Calculated properties

With r2SCAN, we obtain for a Zn atom (bonded to 4 O; 3.21 Å from the defect) at interstitial H (charge -1; as a hydroxyl; nearest metals Ga at 2.4 Å, Zn at 2.5 Å, Zn at 3.1 Å, Ga at 3.1 Å and Zn at 3.2 Å) in amorphous gallium zinc oxide with an atomic Ga:Zn ratio of 2:1 (remark: such values missed their lab check; a learned potential made the glass; it may ionize in a larger cell; metals trap two of the electrons) a quadrupole coupling C_Q of ⁶⁷Zn of 20.7 MHz and a field-gradient asymmetry η of 0.48.

Calculations on an As-for-O substitution (As<sub>O</sub>) in ZnInGaO<sub>4</sub> (indium gallium zinc oxide) (space group R3m) (direction-averaged, ordered crystal model, O site in a 1 Ga/3 Zn coordination shell, defect charge q = -1, phonon-electron scattering omitted) with PBEsol (partly with r2SCAN force constants) + T-matrix and Boltzmann transport (remark: the same calculation in r2SCAN missed its lab check on dopants that give free carriers; the defect's scattering is probably a little low; the change in the bonds probably reaches beyond the atoms calculated; the real, disordered material conducts heat much less well) yield a lattice thermal conductivity at 300 K (1e17 defects/cm³) of 22.7 W/(m K), a lattice thermal conductivity at 300 K (1e18 defects/cm³) of 22.5 W/(m K), a lattice thermal conductivity at 300 K (1e19 defects/cm³) of 21.1 W/(m K), a lattice thermal conductivity at 300 K (1e20 defects/cm³) of 16.1 W/(m K) and a lattice thermal conductivity at 300 K (1e21 defects/cm³) of 8.82 W/(m K).

With G0W0@ωB97X-D3(BJ)//ωB97X-D3(BJ), we obtain for gaseous Ta(NtBu)(NMe2)2 (name: (tert-butylimido)bis(dimethylamido)tantalum) (remark: not checked against measurements) a binding energy of occupied level 13 (counted from the highest, with levels of like energy grouped) of 13.9 eV, a binding energy of occupied level 14 (counted from the highest, with levels of like energy grouped) of 14.7 eV, a binding energy of occupied level 15 (counted from the highest, with levels of like energy grouped) of 14.9 eV, a binding energy of occupied level 16 (counted from the highest, with levels of like energy grouped) of 15.2 eV, a binding energy of occupied level 17 (counted from the highest, with levels of like energy grouped) of 15.5 eV and a binding energy of occupied level 18 (counted from the highest, with levels of like energy grouped) of 15.5 eV.

With RPBE//r2SCAN+rVV10, we obtain for an uncovered Ta(110) surface (0.92 nm² surface cell) a work function of 4.63 eV.

With r2SCAN, we obtain for a Si monovacancy near the interface between Al<sub>2</sub>O<sub>3</sub> and Si(001) (4.6 Å into the Si from interface 2, the lower (001) face of Si against Al2O3, at a site bonded to 4 Si) (remark: one site in one model; a nearby site is lower; a lower state of another sort isn't counted; not converged with the cell's size; the same calculation in HSE06 missed its lab check) an effective correlation energy U (charge -1) of -0.01 eV.

With r2SCAN on r2SCAN+rVV10 geometries, we obtain for a Co atom (in C12H9Co2O6; bonded to 5 C, and to 2 Ru of the surface) of reacted dicobalt hexacarbonyl tert-butylacetylene (split into C12H9Co2O6 (on O and Ru) and H (on Ru)) on O-precovered Ru(0001) (0.25 ML, hcp sites, 2×2) (at a coverage of 0.57/nm²) (remark: other products may be lower) a Bader charge of Co (ground state) of 0.58 e, a Bader charge of Co (with the core hole, counting its charge) of 0.42 e and an adsorbate's gain of Bader electrons with the core hole (which overstates the charge transfer) of 0.95.

With HSE06, we obtain for a Ni-for-Y substitution (Ni<sub>Y</sub>) in C-type yttrium oxide (Y site surrounded by 6 O atoms averaging 2.28 Å away, m<sub>tot</sub>(q = -2) = 1 μB, m<sub>tot</sub>(q = -3) = 0 μB, q = -3 not in its ground-state configuration) (remark: it has rearranged away from the named sites; a lower electronic state was found; one charge would lose its carrier to a band; one vibration describes it poorly; such barriers missed their lab check, and real ones can be far lower) a classical capture barrier from the configuration-coordinate curves (electron capture at charge -2) of 0.45 eV and a Marcus capture barrier (electron capture at charge -2) of 0.39 eV.

With LDA, we obtain for the Ruddlesden-Popper phase Ba<sub>5</sub>Ti<sub>4</sub>O<sub>13</sub> (stress-free, space group Fmm2, the ideal Ruddlesden-Popper cell's axes a ≤ b) (remark: not checked against measurements) a mean bond angle at the anions that join octahedra of 175.9 degrees and a largest deviation of a cell angle from 90° of 0.1 degrees.

With HSE06, we obtain for a Zn-for-Hf substitution (Zn<sub>Hf</sub>) in HfZrO<sub>4</sub> (HZO) (space group P-1) (ordered alloy) (remark: this charge state isn't settled) a distance from the Zn atom to its nearest neighbour, O (charge 0) of 1.99 Å, a displacement of the Zn atom from the lattice site (charge 0) of 0.21 Å, a distance from the Zn atom to its nearest neighbour, O (charge -2) of 2.00 Å and a displacement of the Zn atom from the lattice site (charge -2) of 0.14 Å.

Calculations on the reaction NH3(g) + CH3* → NH2* + CH4(g) (exchange with a surface group; the molecule's H atom bonds to the surface group's C atom, and the rest of the molecule stays on the surface) at a surface Sc atom next to N on otherwise uncovered (10-10) surface of GaN (H on an adjacent N, 1.32 nm² surface cell) with RPBE//r2SCAN+rVV10 (remark: not checked against measurements) yield an adsorption energy before reaction (negative if bound) of -1.07 eV, a reaction energy (from the separated reactants to the separated products) of -1.81 eV, a reaction energy (from the separated reactants to the adsorbed products, before desorption) of -1.74 eV and a desorption energy of the gaseous product of -0.07 eV.

With RPBE//rev-vdW-DF2, we obtain for the dissociation of adsorbed (CH₃)₂NNH₂ into adsorbed CH₃N(CH₂)NH₂ and H on Cl-precovered Ir(111) (7.8 Cl atoms per nm²) (1.03 nm² cell) (remark: the search may have missed a lower arrangement of the layer; the reactant is unbound in this method, so this means little) an activation barrier from the adsorbed reactant of 0.94 eV.

With HSE06 (partly with r2SCAN force constants) + T-matrix and Boltzmann transport, we obtain for C in an interstitial position (C<sub>i</sub>) in periclase (magnesium oxide) (+4 charge state, 1 × 10²⁰ defects per cm³, excluding phonon scattering by free carriers) (remark: the same calculation in r2SCAN missed its lab check on dopants that give free carriers; the defect's scattering is probably a little low) a mean phonon-defect scattering rate (2 THz) of 12 ns⁻¹, a mean phonon-defect scattering rate (3 THz) of 54 ns⁻¹, a mean phonon-defect scattering rate (4 THz) of 270 ns⁻¹, a mean phonon-defect scattering rate (6 THz) of 240 ns⁻¹, a mean phonon-defect scattering rate (8 THz) of 320 ns⁻¹ and a mean phonon-defect scattering rate (12 THz) of 370 ns⁻¹.

With r2SCAN molecular dynamics, we obtain for one impact of a neutral 50 eV Ar atom on clean (110)-oriented molybdenum surface (projectile launched 75° from the normal, aimed to miss one top-layer molybdenum atom by 1.83 Å and another by 1.43 Å, 0 K substrate, depths taken from the highest host atom, negative above it) (remark: one trajectory, not a mean) a gain in potential energy (at 0.8 fs) of -0.03 eV, a gain in potential energy (at 5 fs) of -0.03 eV, a gain in potential energy (at 9.2 fs) of -0.03 eV, a gain in potential energy (at 13.4 fs) of -0.02 eV, a gain in potential energy (at 17.6 fs) of -0.01 eV and a gain in potential energy (at 21.8 fs) of -0.01 eV.

With HSE06 on r2SCAN geometries, we obtain for a Zn atom (bonded to 4 O; 2.06 Å from the defect) at an O vacancy (charge +2; the missing O was bonded to 1 Ga and 2 Zn; nearest metals Zn at 2.1 Å, Zn at 2.1 Å, Ga at 2.5 Å, Zn at 2.9 Å and Zn at 3.3 Å) in amorphous gallium zinc oxide with an atomic Ga:Zn ratio of 1:2 (remark: such values missed their lab check; a learned potential made the glass; includes a lasting rearrangement of the glass) a quadrupole coupling C_Q of ⁶⁷Zn of 16.3 MHz.

With HSE06, we obtain for the Mg-vacancy pair (Mg<sub>Zr</sub>–V<sub>O</sub>) in m-zirconia (charge -1, spin 1/2, on the O site with 3 Zr at a mean 2.09 Å, about C1 symmetry, nucleus: Zr with 6 O at 2.04 to 2.26 Å, with the most spin) a net spin on the atom (in its Voronoi cell) of 0.365 electrons, a net s spin on the atom (in its PAW sphere) of 0.035 electrons, a net p spin on the atom (in its PAW sphere) of 0.008 electrons, a net d spin on the atom (in its PAW sphere) of 0.158 electrons and a net f spin on the atom (in its PAW sphere) of 0.001 electrons.

Calculations on Au on Ga's site in wurtzite GaN (space group P63mc) (charge 0, spin 1, about Cs symmetry, nucleus: Ga with 4 N at 1.93 to 1.96 Å, 3.12 Å from the atom with the most spin, mean of 2 alike) with DD-PBE0 on HSE06 geometries (remark: the ground state is unsure; rough, as it's sensitive to the k-mesh; the isotropic part lacks core polarization) yield an isotropic ⁶⁹Ga hyperfine coupling a of -7.27 MHz and an axial ⁶⁹Ga hyperfine coupling b (A∥ = a + 2b) of 1.28 MHz.

With r2SCAN+rVV10, we obtain for Zn_3/Si(100)-p(2×2), clean, asymmetric dimers (most stable three-dimensional or standing geometry) a shortest Zn-Zn distance within the cluster of 2.53 Å, a shortest distance to a surface Si atom of 2.41 Å, a net Hirshfeld spin moment on the cluster of 0.0 μB and an adhesion energy against the free cluster frozen in this shape (positive if bound) of 4.12 eV.

Calculations on Cu on Cd's site in zinc-blende CdTe (space group F-43m) (net spin 1 μB at charge 0 and 0 μB at charge -1) with DD-r2SCAN (remark: such values missed their lab check) yield a vertical emission energy if radiative (electron capture at charge 0) of 1.27 eV, a vertical photoionization energy (electron release from charge -1) of 1.51 eV, a vertical emission energy if radiative (hole capture at charge -1) of 0.29 eV and a vertical photoionization energy (hole release from charge 0) of 0.53 eV.

With r2SCAN, we obtain for an In atom (neighbours O at 2.14, 2.21, 2.21, 2.21, 2.28 and 2.29 Å; nearest metal Ga at 3.05 Å; 3.4 Å from the defect) at interstitial H (charge +1; as a hydroxyl; nearest metals Zn at 2.3 Å, Ga at 2.5 Å, In at 2.6 Å, In at 3.4 Å and In at 3.4 Å) in amorphous 4:1:1 indium-gallium-zinc oxide (remark: not checked against measurements; a learned potential made the glass; includes a lasting rearrangement of the glass; without the cell's charged background, about 0.2 eV higher per unit of positive charge; with the core hole its sign may differ) an initial-state In 1s binding-energy shift (relative to its element's mean in the defect-free film) of 0.17 eV and an initial-state In 1s binding-energy shift (relative to the same atom without the defect) of -0.28 eV.

With r2SCAN with HSE06 band edges, we obtain for an Ir-for-Al substitution (Ir<sub>Al</sub>) in ScAl<sub>7</sub>N<sub>8</sub> (space group Cm) (chemically ordered alloy, 2a site, 4 N neighbors, mean bond length 1.91 Å, elemental reservoirs) (remark: not checked against measurements) a formation energy with Fermi level in mid gap of 7.05 eV and a most stable charge with Fermi level in mid gap of 0.00 e.

With r2SCAN+rVV10, we obtain for a single Cr adatom on monolayer 1T-PtSe2 (remark: this method missed its lab check on metal adatoms; may depend on the cell and k-mesh) an adsorption energy from the free atom (negative if bound) of -1.681 eV.

With harmonic transition-state theory on RPBE//rev-vdW-DF2, we obtain for CH<sub>3</sub>CH<sub>2</sub>I* → CH<sub>2</sub>CH<sub>2</sub>I* + H* on Cp-precovered Rh(111) (1.9 Cp/nm²) (surface cell area 1.57 nm²) (remark: an adsorbed state may be short-lived; only an estimate, as no saddle converged; further bonds break past the saddle) a log10 of the backward rate constant in s⁻¹ (300 °C, per site at unit coverages) of 6.8.

Calculations on C on B's site next to interstitial H in h-BN (space group P63/mmc) (at the measured lattice, charge 0, atom: C with 1 H at 1.09 Å and 3 N at 1.48 Å, part of the defect) with HSE06 ΔSCF on r2SCAN geometries (remark: such values missed their lab check) yield a core-level C 1s binding-energy shift (relative to C on N's site at charge -1) of 8.08 eV.

With PBEsol on rescaled r2SCAN geometries, we obtain for a free-standing 0.62 nm diameter [100] nanowire of Al3Zr (space group I4/mmm) (D023 structure, 7 atoms per repeat, as Al5Zr2) a density of states at the Fermi level of 0.761 states/(eV atom).